With LDA, we obtain for an atomically thin sheet of SnZrSe4 (P2/m) (layer count 2) a work function of 6.03 eV.
With r2SCAN, we obtain for a (100)-oriented surface of Ru2PSb (Pmn2_1) (thickness t = 4.7 Å) a work function of 4.68 eV.
With PBE, we obtain for a thin film exposing the (110) face of PtCo (ca. 11 Å thick) a work function of 5.11 eV.
With r2SCAN, we obtain for the (100) surface of Si5C3Ge2 (C2) (3.8 Å film) a work function of 5.04 eV.
Calculations on a (110)-oriented surface of MoWSi4 (Cmme) (thickness t = 7.9 Å) with rSCAN yield a work function of 4.94 eV.
Calculations on a thin film exposing the (001) face of FeNi (~9 Å thick ({10-10} of the parent hexagonal lattice), outermost Fe replaced by Ru) with PBEsol yield a work function of 5.03 eV.
Calculations on a (11-20)-oriented surface of PbHgTi4C2 (P-6m2) (thickness t = 6.3 Å) with PBEsol yield a work function of 3.67 eV.
Calculations on a (100)-oriented surface of TiZrSi2 (Pmn2_1) (thickness t = 5.6 Å) with PBEsol yield a work function of 3.94 eV.